{"formula": "Pd4SnY2", "sg": "R-3m, No. 166", "case": "(10-11) surface plane, slab thickness = 3.9 Å", "xc": "DFT (PBEsol)", "WF [eV]": 4.07}
{"formula": "IrMnNbRu", "sg": "F-43m, No. 216", "xc": "DFT (PBEsol)", "remark": "without LO-TO splitting", "top zone-centre optical mode [cm-1]": 229}
{"formula": "AuSbS2", "sg": "P-1", "case": "neutral Sb-on-S antisite (2-fold site), 32-atom cell", "xc": "HSE06 hybrid DFT", "calculated max. energy gap near E_F [eV]": 0.403, "calculated HOMO-LUMO gap [eV]": 0.000}
{"formula": "Ag5Cu", "sg": "Amm2, No. 38", "case": "(010) surface plane, slab thickness = 4.2 Å", "xc": "r2SCAN meta-GGA", "mean nearest-neighbor separation [Å]": 2.701, "height difference between the highest and lowest nuclei in the film [Å]": 2.845, "min. internuclear distance [Å]": 2.345}
{"formula": "Sc5AuAl4", "sg": "P4/mmm", "case": "neutral Sc vacancy (site 3 of 3), 40-atom cell, from the pure elements", "xc": "r2SCAN meta-GGA", "defect formation enthalpy ΔH_f [eV]": 1.41}
{"formula": "GaNiTa", "sg": "P31m, No. 157", "case": "Sn at the Ga position, 1 of 9 replaced", "xc": "HSE06 hybrid DFT", "DOS within ~0.4 eV of E_F [states/eV per atom]": 0.360}
{"formula": "CdGeNa2O4", "sg": "I-4, No. 82", "case": "(100) surface plane, slab thickness = 12.8 Å", "xc": "DFT (PBEsol)", "ionization potential [eV]": 5.93}
{"formula": "CuO4Y2", "sg": "Cmce, No. 64", "case": "(110) surface plane, slab thickness = 9.8 Å", "xc": "HSE06 hybrid DFT", "electron affinity χ [eV]": 4.32}